- C on Si's site near the interface of nitrided SiO2 on the polar faces of 4H-SiC, 1.9 Å into the amorphous SiO2 from interface 2, the C face, (000-1), of 4H-SiC against nitrided SiO2, at a site bonded to 4 O: TASK (remark: one site in one model; shallow levels aren't counted; includes a wider rearrangement of the stack; its rebonding leaves an atom further out short of a bond; involves a charge that breaks a bond of the interface's own) favoured charge state with the Fermi energy at the 4H-SiC VBM 1 e, stable charge q for a Fermi energy at the 4H-SiC conduction-band edge -2 e